First-principles data

monoclinic Na3Cr2TiTe6 in C2/m by r2SCAN+rVV10 -> effective density of valence states at 300 K 2.9e+19 per cm³, distance to the next valence band of its spin 0.40 eV, distance to the valence top of the other spin 0.29 eV
trigonal RbLiNbCl6 in P-31c by r2SCAN+rVV10 -> effective density of valence states at 300 K 1.2e+21 per cm³, distance to the next valence band of its spin 0.00 eV, distance to the valence top of the other spin 2.60 eV
GdGaGe2O7 in P21/c by r2SCAN -> effective density of valence states at 300 K 4.1e+20 per cm³, distance to the next valence band of its spin 0.00 eV, distance to the valence top of the other spin 0.02 eV
monoclinic Ag3UBr2F6 in C2/m by r2SCAN+U -> effective density of valence states at 300 K 1.2e+20 per cm³, distance to the next valence band of its spin 0.01 eV, distance to the valence top of the other spin 0.00 eV